Computed values

Formula  Symmetry  System  Method  Remark  Result
Zn₂AuMgSe₄  I4̄2m, #121  -  DFT-r2SCAN  -  density 5.720 g/cm³; mean distance to the nearest neighbour 2.479 Å; lattice constant a 5.630 Å; lattice constant c 12.23 Å; mean distance from the Au site to its 4 nearest neighbours 2.581 Å
Ni₂PdCo  R3m, #160  biaxially strained by -1.2% in the (0001) plane  PET-OMat-S (machine-learned potential)  -  volume 11.9 Å³ per atom
stannite CdCu₂SiTe₄  -  uniaxially strained by -2% along [100]  DFT (LDA)  -  theoretical band gap 0.25 eV
ordered Cs₁.₅Rb₁.₅Au₂I  C2/m, #12  -  DFT-PBEsol  -  static dielectric constant 6.7
ordered Ta₀.₂₅Nb₀.₇₅Pd  I4/mmm, #139  -  r2SCAN+D3(BJ)-ATM+SOC  -  formation energy -0.30 eV per atom
Cu₂BaTe₂  P3̄m1, #164  -  DFT (LDA)  -  formation energy -0.65 eV per atom
B2PSb  R3m  +4.5% biaxial strain in the (0001) plane  PET-OMat-S (machine-learned potential)  -  mean lattice thermal conductivity at 300 K 58.26 W/(m K); lattice thermal conductivity across the c axis at 300 K 53.67 W/(m K); lattice thermal conductivity along the c axis at 300 K 67.44 W/(m K); mean lattice thermal conductivity at 300 K with a single isotope of each element 61.72 W/(m K)
MgBi2HfO6  R3  -  r2SCAN+D3(BJ)-ATM  -  formation energy -2.37 eV per atom
RuMnNbTi  Cmm2, #35  -  SOGGA  -  volume 13.9 Å³ per atom
WRb₃O₃F₃  R3, #146  +3% [11̄00]/[112̄0] shear strain  DFT (LDA)  -  theoretical smallest direct gap 4.485 eV
MoZr₄  C2/m, #12  -  SOGGA  -  volume 20.4 Å³ per atom
AlRhMoNb  P4mm, #99  -  DFT-PBEsol  doubtful: the cell is unstable against strain in DFT  elastic constant C11 247.0 GPa; elastic constant C12 212.1 GPa; elastic constant C13 163.1 GPa; elastic constant C33 315.8 GPa; elastic constant C44 -107.9 GPa
cubic Ca₂Si  -  -  DFT-PBEsol  -  highest zone-centre vibration of the computed cell 240.3 cm⁻¹
Al₂CuAsSe₂  I4̄m2, #119  -  PET-OMAD-S (machine-learned potential)  -  lowest optical phonon at the zone centre (negative if imaginary) 62.01 cm⁻¹; mean lattice thermal conductivity at 300 K 9.071 W/(m K); lattice thermal conductivity across the c axis at 300 K 10.62 W/(m K); mean lattice thermal conductivity at 300 K with a single isotope of each element 9.231 W/(m K)
Cs₃OI  Pm3̄m, #221  -  PET-MAD-S 1.6 (machine-learned potential)  -  bulk modulus 18 GPa
AgSr₂LiSb₂  P6̄m2, #187  -  AM05  -  formation energy -0.83 eV per atom